Calculated properties

Crystal; Space group; Case; Method; Remark; Result
3C-silicon carbide; F-43m; Si-site Sc (ScSi), best-case growth conditions for incorporation, μ_Sc = -1.22 eV and μ_Si = -0.53 eV with the elemental standard states as zero; r2SCAN with HSE06 band edges + a polaron self-interaction correction; not checked against measurements; formation energy (charge 0, Fermi level at VBM) 3.75 eV
h-BN; P63/mmc; interstitial Mn, in the growth that favours it most, with chemical potentials relative to the elements of -0.1 eV for Mn; r2SCAN+rVV10 with HSE06 band edges; "a lower state may be missing; an unsure finite-size correction; not checked against measurements"; formation energy (charge +2, Fermi level at VBM) -1.09 eV
alpha-arsenic triselenide; -; B interstitial (B_i), dopant-favourable growth limit, μ_B − μ_B(elemental) = -0.24 eV; r2SCAN+rVV10 with HSE06 band edges; "a lower state may be missing; not checked against measurements"; "formation energy (charge +3, Fermi level at VBM) 0.25 eV; formation energy (charge +2, Fermi level at VBM) 0.98 eV; formation energy (charge +1, Fermi level at VBM) 0.63 eV; formation energy (charge 0, Fermi level at VBM) 1.63 eV; formation energy (charge -1, Fermi level at VBM) 2.90 eV; formation energy for EF in the middle of the band gap 1.63 eV"
C; Fd-3m; interstitial Pd, in the growth that favours it most, with chemical potentials relative to the elements of 0 eV for Pd; r2SCAN with HSE06 band edges; "a lower state may be missing; an unsure finite-size correction; not checked against measurements"; formation energy (charge +2, Fermi level at VBM) 19.71 eV
m-zirconia; -; Zr-site Ti (TiZr), best-case growth conditions for incorporation, μ_Ti = -7.8 eV and μ_Zr = -9.04 eV with the elemental standard states as zero; r2SCAN with HSE06 band edges; not checked against measurements; "formation energy (charge 0, Fermi level at VBM) 0.49 eV; formation energy (charge -1, Fermi level at VBM) 4.52 eV; formation energy (charge -2, Fermi level at VBM) 9.45 eV; formation energy for EF in the middle of the band gap 0.49 eV"
rhombohedral yttrium oxyfluoride; -; Ru interstitial (Ru_i), dopant-favourable growth limit, μ_Ru − μ_Ru(elemental) = 0 eV; r2SCAN with HSE06 band edges; "a lower state may be missing; not checked against measurements"; "formation energy (charge +2, Fermi level at VBM) -1.77 eV; formation energy (charge +1, Fermi level at VBM) 2.17 eV; formation energy (charge 0, Fermi level at VBM) 6.76 eV; formation energy (charge -1, Fermi level at VBM) 12.53 eV; formation energy (charge -2, Fermi level at VBM) 17.80 eV; formation energy for EF in the middle of the band gap 4.87 eV"
tetragonal barium titanate; P4mm; Mo interstitial (Mo_i), dopant-favourable growth limit, μ_Mo − μ_Mo(elemental) = 0 eV; r2SCAN with HSE06 band edges; "the perfect host is probably unstable at 0 K; a lower state may be missing; not checked against measurements"; "formation energy (charge +5, Fermi level at VBM) -6.12 eV; formation energy (charge +4, Fermi level at VBM) -4.25 eV; formation energy (charge +3, Fermi level at VBM) -2.08 eV; formation energy (charge +2, Fermi level at VBM) 0.31 eV; formation energy (charge +1, Fermi level at VBM) 3.11 eV; formation energy for EF in the middle of the band gap 2.14 eV"
rhombohedral aluminum fluoride; -; O interstitial (O_i), dopant-favourable growth limit, μ_O − μ_O(elemental) = -1.1 eV; r2SCAN with HSE06 band edges; "a lower state may be missing; the guest may have taken a host atom's site; not checked against measurements"; formation energy (charge -2, Fermi level at VBM) 17.02 eV